Within RPBE//r2SCAN+rVV10, the etch step (*Si)3SiCl + Cl(g) → (*Si)2SiCl2 + *Si• (Cl• breaking the Si-Si back bond) on Cl-terminated Si(111) with one Cl per top-layer Si atom (1.15 nm² cell) (remark: r2SCAN+rVV10 missed its lab check on barriers; its electronic state is in doubt; semilocal DFT tends to lower or remove radicals' barriers; the etchant has already bound at the start; the saddle may be that of another motion; without the halogen atom's spin-orbit coupling) is found to have a transition-state energy relative to the separated reactants of 0.36 eV. tetragonal ZrO2 in P42/nmc with La at 6.25% and Si at 3.12% of the cation sites and O vacancies at 1.56% of the O sites for charge neutrality (stress-free, one quasi-random Zr29La2SiO63 cell) was studied in LDA (remark: not checked against measurements), where its shortest axis of the pseudocubic unit cell equals 5.070 angstrom, its pseudocubic lattice parameter bpc, with apc ≤ bpc ≤ cpc equals 5.070 angstrom and its long-axis lattice parameter of the pseudocubic cell equals 5.117 angstrom. Within RPBE on r2SCAN geometries, a recoiling O atom in HfO2 (monoclinic baddeleyite structure, axes a < b < c, β = 99°, bonded to 3 Hf, 192-atom cell at 0 K, kicked along [-1 -0.35 0.36], 68° from pointing at a bonded neighbour, on a line that passes 0.8 Å from the Hf atom 3.5 Å ahead, one trajectory after a recoil of 35.7 eV) (remark: not checked against measurements) is found to have a stored energy E_stored of the displacement damage after structural relaxation of 4.93 eV. Sc at the (11-21)[1-100] symmetric tilt grain boundary in hcp Ru (substituting for Ru, 4.77 solute atoms per nm²) was studied in r2SCAN + Landauer transport (remark: this method missed its lab check on pure metals' clean boundaries; may not be converged), where its RA_doped − RA_clean equals 0.283 fΩ m², its area-normalized resistance equals 0.679 fΩ m², its mean electron reflectance equals 51.6 % and its area-normalised Landauer conductance, G/A equals 0.7600 ×10¹⁵ S/m². The (Ge_{Si} + O_{i}) complex in alpha-quartz silica (charge -1, spin 1/2, about C1 symmetry, nucleus: O with 2 Si at 1.59 to 1.62 Å, 4.49 Å from the atom with the most spin) was studied in PBEsol on HSE06 geometries, where its Fermi contact hyperfine coupling a_iso of ¹⁷O equals -10.1 MHz, its oxygen-17 anisotropic hyperfine constant b, defined by A∥ = a + 2b equals -3.35 MHz, its ¹⁷O quadrupolar coupling constant CQ equals -5.56 MHz and its spin density integrated over the atom's Voronoi cell equals 0.020 electrons. The etch reaction ZrF4(s) + 2 PMe3(g) → ZrF4(PMe3)2(g) of bulk ZrF4 [C2/c] was studied in ωB97M-V//r2SCAN+rVV10 (remark: only r2SCAN+rVV10 has a lab check's verdict), where its overall reaction energy per removed atom equals 1.05 eV. A Zn atom (with a share of the trapped electrons; neighbours O at 1.93, 2.05 and 2.20 Å; nearest metal Ga at 2.39 Å; 4.01 Å from the defect) at interstitial H (charge -1; as a hydroxyl; nearest metals Ga at 2.4 Å, Zn at 2.5 Å, Zn at 2.6 Å, In at 2.7 Å and In at 2.8 Å) in a-InGaZnO4 (cooling rate 3 K/ps) was studied in r2SCAN (remark: such values missed their lab check; a learned potential made the glass; metals trap two of the electrons, and in HSE06 such forms are almost never as stable as charge +1; includes a lasting rearrangement of the glass), where its zinc-67 quadrupolar coupling C_Q equals -25.0 MHz and its EFG tensor asymmetry equals 0.78. the gas-phase ion-pair formation e⁻ + GaMe2(OCH2CF3) → GaMe(OCH2CF3)⁺ + CH3⁻ + e⁻ was studied in B2GP-PLYP-D3(BJ)//ωB97X-D3(BJ) (remark: not checked against measurements), where its thermochemical reaction threshold ΔE(0 K) equals 9.73 eV.